Calculated properties

molybdenum monocarbide (MoC) (F-43m, #216), (110) facet, 6.6 Å thick layer by PBEsol => electron work function 5.09 eV [measured: MoC (phase not stated): work function 3.8 eV]
Cd2HgS2Se (Cm, #8), neutral vacant S site (Va_S) (next to 3 Cd and 1 Hg), 36 atoms/cell by rVV10 => calculated largest eigenvalue gap in the neighborhood of the Fermi level 0.988 eV, calculated energy separation between the highest filled and lowest empty states 0.988 eV
NiRh3Cu2Al2 (Fmm2, #42) by r2SCAN (remark: doubtful: it includes the strain energy of another functional's geometry) => ΔE_mix vs. Pmm2 Ni2CuAl and Pmm2 Rh2CuAl 15.95 meV per atom
Al3PAsSb (P3m1, #156), Si dopant on an Al site (Si_Al) (next to 3 As and 1 Sb), with 8.33% silicon by r2SCAN => lattice parameter along the a axis 4.084 Å, length of lattice vector c 9.972 Å, mean dopant-site bond length (CN = 4) 2.499 Å, relative change in mean atomic volume -0.442 %
AlB4N3P2 (Cm, #8), neutral vacant N site (Va_N) (site 2 of 3), 30 atoms/cell by PBEsol => electronic density of states near the Fermi level (within about 0.4 eV) 0.134 states/eV per atom
HfTiN (Cmmm, #65), (010) facet, 7.5 Å thick layer by PBEsol (remark: doubtful: it includes the strain energy of another functional's geometry) => surface energy 2.97 J/m²
NiAs-type chromium monotelluride (P63/mmc, #194), (10-10) facet, 14.0 Å thick layer by CHGNet 0.3.0 (machine-learned potential) => surface energy 0.15 J/m²
2H-tin(IV) sulfide, isolated sheet, layer number N = 1 by r2SCAN => CBM depth below vacuum 5.14 eV [measured: SnS2 (P-3m1): electron affinity 4.16 eV (single crystal, 300 K, slight surface contamination, possible band bending, XPS and IPES)]
monoclinic yttrium niobate, N dopant on an O site (N_O) (4-fold site), with 6.25% nitrogen by HSE06@PBE => calculated largest eigenvalue gap in the neighborhood of the Fermi level 2.854 eV, calculated energy separation between the highest filled and lowest empty states 1.976 eV, net μ_spin per cell 1 μB, maximum local spin moment 0.239 μB [measured: undoped YNbO4 (C2/c): optical gap 4.3 eV (luminescence excitation spectrum)]
Cs2PtI6 (Fm-3m), Te substituting for I, 16.7% Te by LDA (remark: doubtful) => net μ_spin per cell 0.164 μB, maximum local spin moment 0.050 μB
MgCd2ZnS4 (Cm, #8), (010) facet, 6.0 Å thick layer by PBEsol+D3 (remark: doubtful: it includes the strain energy of another functional's geometry) => surface energy 0.69 J/m²
HfO2 (Pca21), (100) surface, 10.4 Å film by HSE06@PBE => ionization potential 8.41 eV
cubic Laves phase TaCo2 by SCAN => electronic density of states near the Fermi level (within about 0.4 eV) 0.917 states/eV per atom, spin polarization near the Fermi level 18.22 %, maximum local spin moment 1.379 μB
SnSiO4 (I41/amd, #141), neutral vacant Sn site (Va_Sn), 36-atom cell, chemical potentials of the pure elements by MACE-MPA-0 (machine-learned potential) => energy of formation 10.56 eV
CoCu (P63/mmc, #194) by SevenNet-0 (machine-learned potential) => mean atomic volume 11.4 Å3/atom
B6P (R-3m) by PET-MAD-S 1.6+D3(BJ) (machine-learned potential) => E_f -0.34 eV per atom [measured: formation enthalpy -129.7 kJ/mol (298 K, from white phosphorus; uncertainty up to 25 kcal/mol; assumed Debye temperature used, vapour equilibrium)]